formula, space group, case, functional, remark, formation energy E_f [eV]
MgZn3Si2O8, Imm2, "Vac_Zn (q = 0) (4-fold site), 28-atom cell, μ_i = μ_i(pure element)", SevenNet-0 (machine-learned potential), -, 4.32
Ga2AlBAs4, P-42m, "B_As (q = 0), 64-atom cell, μ_i = μ_i(pure element)", SCAN+rVV10, doubtful: it includes the strain energy of another functional's geometry, 2.76
Zr2TiNb3N6, P3m1, "neutral N vacancy (site 1 of 6), 48-atom cell, from the pure elements", PET-OMAD-S (machine-learned potential), -, 2.90
Ti2Ta2Ge3Si5, C2, "Vac_Si (q = 0) (next to 1 Ge, 4 Si, 3 Ta and 2 Ti), 24-atom cell, μ_i = μ_i(pure element)", WC, doubtful: it includes the strain energy of another functional's geometry, 2.29
SrPd6Si4, P-6m2, "Si_Pd (q = 0) (11-fold site), 33-atom cell, μ_i = μ_i(pure element)", HSE06, doubtful: it includes the strain energy of another functional's geometry, 2.70
Ga2Al4N3P3, P3m1, "Cu_i (q = 0), 48-atom cell, μ_i = μ_i(pure element)", mBEEF, doubtful: it includes the strain energy of another functional's geometry, 2.19
Ca3MnNiO6, R-3c, "Vac_Ni (q = 0), 44-atom cell, μ_i = μ_i(pure element)", PBEsol, not the ground state, 1.28
Rb2MnCl5Br, I4mm, "Vac_Mn (q = 0), 36-atom cell, μ_i = μ_i(pure element)", PET-OMat-S (machine-learned potential), -, 5.15
Cs2SrMgBi2, P-4m2, "Cu_i (q = 0), 24-atom cell, μ_i = μ_i(pure element)", WC, doubtful: it includes the strain energy of another functional's geometry, 1.88
In7P3As4, Imm2, "Vac_In (q = 0) (site 4 of 4), 28-atom cell, μ_i = μ_i(pure element)", r2SCAN, -, 4.31
Ag4Cu3, R3m, "Ag_i (q = 0), silver-rich, 28 atoms/cell", MACE-MPA-0 (machine-learned potential), -, 1.57
Au2AgAl, P4/mmm, "Al_Au (q = 0), 32-atom cell, μ_i = μ_i(pure element)", r2SCAN, -, 0.45
Zr4C2SbAs, P-6m2, "O_i (q = 0), 32-atom cell, μ_i = μ_i(pure element)", MS0, doubtful: it includes the strain energy of another functional's geometry, -1.93
La3Rh2In3, P-1, "Vac_Rh (q = 0), 32-atom cell, μ_i = μ_i(pure element)", HSE06, doubtful: it includes the strain energy of another functional's geometry, 1.88
MgCuP, F-43m, "Vac_P (q = 0), 24-atom cell, μ_i = μ_i(pure element)", SCAN, doubtful: it includes the strain energy of another functional's geometry, 1.94
Ba2Pt6GaGe, R-3m, "Ga_Pt (q = 0), 30-atom cell, μ_i = μ_i(pure element)", r2SCAN+D3(BJ)-ATM, -, 0.47
LaY3Pd12, P4/mmm, "La_Y (q = 0) (site 1 of 2), 32-atom cell, μ_i = μ_i(pure element)", PBEsol, -, 0.30
Pb3Ga3Ge2SbO14, P321, "Sb_Ga (q = 0), 46-atom cell, μ_i = μ_i(pure element)", HSE06, -, 3.12
Ca2Ir2GeSi, P4mm, "neutral Ge vacancy, 24-atom cell, from the pure elements", MACE-MPA-0 (machine-learned potential), -, 2.66
Sr2CaSnTe4, P2/m, "Vac_Sr (q = 0) (site 2 of 2), 32-atom cell, μ_i = μ_i(pure element)", vdW-DF2, -, 5.28
Nb3WMo2, Cmmm, "neutral Nb vacancy (next to 6 Mo and 2 Nb), 24-atom cell, from the pure elements", HSE06, doubtful: it includes the strain energy of another functional's geometry, 4.67
2H-CrS2, -, "S_i (q = 0), chromium-rich, 24 atoms/cell", TPSS, doubtful: it includes the strain energy of another functional's geometry, 2.97
HfPdZn2, F-43m, "Vac_Zn (q = 0) (next to 4 Pd and 4 Zn), 32-atom cell, μ_i = μ_i(pure element)", PBEsol, -, 2.31
Zr3In, I4/mmm, "neutral Zr vacancy (site 1 of 2), 36-atom cell, Zr-rich", PBEsol, -, 2.14